Sn3PbO4, two-dimensional (2D) nanosheet, +2.4% uniaxial strain along a shortest lattice vector by PBEsol → strain energy per atom 0.966 meV/atom, 2D uniaxial stress σ (positive in tension) 0.442 N/m
cadmium tetraphosphide (space group #14), +2.25% uniaxial strain along [001] by SevenNet-0 (machine-learned potential) → strain energy per atom 1.042 meV/atom, uniaxial tensile stress (negative in compression) 0.731 GPa
In2PAs (space group #8), +1% uniaxial strain along [100] by MACE-MPA-0 (machine-learned potential) → strain energy per atom 0.620 meV/atom, uniaxial tensile stress (negative in compression) 0.691 GPa
BST50 (space group #123), -1.5% biaxial strain in the (001) plane by rigid-ion Morse (force field) → strain energy per atom 4.239 meV/atom, half-trace of the in-plane stress tensor (compression negative) -3.719 GPa
Co2NiSi6 (space group P-3m1), +2.4% biaxial strain in the (11-20) plane by PBE (remark: doubtful) → strain energy per atom 13.57 meV/atom
GaCuSTe (space group #24), -1.6% biaxial strain in the (010) plane by PBE+D3(BJ) → strain energy per atom 2.069 meV/atom, half-trace of the in-plane stress tensor (compression negative) -1.227 GPa
hieratite (potassium fluorosilicate), -0.8% uniaxial strain along [001] by BLYP → strain energy per atom 0.087 meV/atom, uniaxial tensile stress (negative in compression) -0.208 GPa
ZnTa2O6 (space group P42/mnm), -1.6% uniaxial strain along [110] by PBE → strain energy per atom 3.102 meV/atom, uniaxial tensile stress (negative in compression) -4.993 GPa
GaBP2 (space group #160), +1% biaxial strain in the (0001) plane by PBE+D4 → strain energy per atom 2.333 meV/atom, half-trace of the in-plane stress tensor (compression negative) 2.320 GPa
ReWO6, two-dimensional (2D) nanosheet, +4.8% biaxial strain in its plane by PET-MAD-S 1.6 (machine-learned potential) → strain energy per atom 72.89 meV/atom, mean normal membrane stress (tension positive) 13.11 N/m
Ge3Si7 (space group #8), -2% biaxial strain in the (100) plane by GFN1-xTB (tight binding) → strain energy per atom 9.152 meV/atom, half-trace of the in-plane stress tensor (compression negative) -3.298 GPa
O2-type LCO, -2.25% biaxial strain in the (0001) plane by MACE-MPA-0 (machine-learned potential) → strain energy per atom 11.42 meV/atom, half-trace of the in-plane stress tensor (compression negative) -9.798 GPa